Computed values

formula & system & theory & remark & result \\
\hline
amorphous Si₃N₄ film surface with NH₂ and NH site densities of 4.3 and 4.3 nm⁻², respectively & MoO2Cl2 adsorbed on a full inhibitor layer of methanesulfonic acid (bound by MeSO3H + NH2* → CH3SO3* + NH3; 3.4 per nm²), 1.16 nm² cell & ωB97M-V//r²SCAN+rVV10 & not checked against measurements; one patch of a glass that a learned potential made; the slab has a lower form & adsorption energy of the intact molecule, negative when bound -0.86 eV \\
wurtzite AlN with In on 16.7% of the cation sites & stress-free, one quasi-random Al40In8N48 cell, uniform polarization reversal through the layered hexagonal structure & r²SCAN & not checked against measurements & polarization reversal barrier 321.8 meV per formula unit; energy of the switched state relative to the initial state, with the dopant sites unchanged 0.3 meV per formula unit; ferroelectric polarization Ps along c, half of the total reversal 2P_s 130.1 μC/cm2 \\
single gas-phase pair of neutral Mg and Sb atoms & lowest electronic state found, relative to the separate atoms & scalar-relativistic MP2 & not checked against measurements & interaction energy at a separation of 2 Å 2.549 eV; interaction energy at a separation of 2.2 Å 0.747 eV; interaction energy at a separation of 2.6 Å -0.189 eV \\
HMe-amd adsorbed on Cu(111) & HMe-amd: N,N'-dimethylacetamidine & r²SCAN+rVV10//rev-vdW-DF2 & the same calculation in rev-vdW-DF2 missed its lab check & adsorption energy E_ads (negative = bound) -1.24 eV; ΔEf (vs. CH₄(g), NH₃(g), H₂(g)) 3.90 eV \\
reaction Al(iPr-amd)Cl* → Al(iPr-amd)* + Cl* on Al/Ni-terminated NiAl(110) & iPr-amd: N,N'-diisopropylacetamidinate & r²SCAN+rVV10//rev-vdW-DF2 & this method puts whole depositions too far uphill & reaction energy at infinite separation of the adsorbed species 0.28 eV \\
diamond cubic silicon & selenium–vacancy pair (Se_{Si}–V_{Si}), charge -1, spin 1/2, about Cs symmetry, nucleus: Si with 4 Si at 2.36 Å, 4.05 Å from the atom with the most spin, mean of 2 alike & PBEsol on HSE06 geometries & not a gapped ground state in this method; sensitive to the k-mesh & atomic spin population (Voronoi partitioning) 0.012 electrons \\
fluorine-on-oxygen substitutional defect in amorphous indium-gallium-zinc oxide (In:Ga:Zn molar ratio of 3:1:1) & Fermi level at the conduction band minimum, against ½F2 and ½O2 & r²SCAN & a learned potential made the glass; not checked against measurements; the sites that gave a value needn't be typical; some sites trap no further electrons; some of its traps are shallow in r2SCAN, and may ionise in a larger cell & SD of E_form over sites (charge state -1) 0.63 eV \\
clean TiN(100) surface & full inhibitor layer of butanoic acid (bound by nPrCOOH → C4H7O2* + ½ H2), 1.78 nm² cell, 5.6 molecules per nm² & RPBE//r²SCAN+rVV10 & r2SCAN+rVV10 missed its lab check on layers' densities and losses; its electronic state is in doubt & mean ΔEr per molecule -1.01 eV; ΔEr of re-attaching the weakest-held molecule 0.37 eV \\